Computed values

crystal & space group & method & result \\
\hline
Ce$_2$ReAl$_3$ & P6$_3$/mmc & r2SCAN & maximum ρλ over the transport axes 49.8 ×10⁻¹⁶ Ω m² \\
La2Ga3Sn3 & Pmmm & r2SCAN & maximum ρλ over the transport axes 19.3 ×10⁻¹⁶ Ω m² \\
Ca$_3$Ni$_6$Pd$_2$Pt & R-3m & r2SCAN & maximum ρλ over the transport axes 22.3 ×10⁻¹⁶ Ω m²; transport spin polarization 17 % \\
Tb$_2$Co$_3$Ge$_5$ & Ibam & r2SCAN & maximum ρλ over the transport axes 24.7 ×10⁻¹⁶ Ω m²; transport spin polarization 21 % \\
Ba$_2$SrAg$_6$ & P6/mmm & r2SCAN & maximum ρλ over the transport axes 33.1 ×10⁻¹⁶ Ω m² \\
SrCuAl$_2$Si & I4mm & r2SCAN & maximum ρλ over the transport axes 65.7 ×10⁻¹⁶ Ω m² \\
Pt$_4$Cu$_7$ & P-1 & r2SCAN & maximum ρλ over the transport axes 14.3 ×10⁻¹⁶ Ω m² \\
TiPd$_6$Au$_5$ & Cmmm & r2SCAN & maximum ρλ over the transport axes 16.2 ×10⁻¹⁶ Ω m² \\
Ca3Ir4Si4 & Immm & r2SCAN & maximum ρλ over the transport axes 48.8 ×10⁻¹⁶ Ω m² \\
Ba$_6$Te$_3$SI$_2$ & C2/m & r2SCAN+rVV10 & maximum ρλ over the transport axes 41.4 ×10⁻¹⁶ Ω m² \\
NbRhPtZn & I-4m2 & r2SCAN & maximum ρλ over the transport axes 34.8 ×10⁻¹⁶ Ω m² \\
PdCu5Au6 & Cmmm & r2SCAN & maximum ρλ over the transport axes 11.0 ×10⁻¹⁶ Ω m² \\